Calculated properties

## rhombohedral CuLiTe in R-3m, rhombohedral
r2SCAN+D4 results
energy of formation: -0.52 eV per atom

## PbMoO4 in I41/amd
r²SCAN results
shear modulus: 16 GPa
Young's modulus: 46 GPa
experiment: PbMoO4 (I41/a): shear modulus 24 GPa, Young's modulus 66 GPa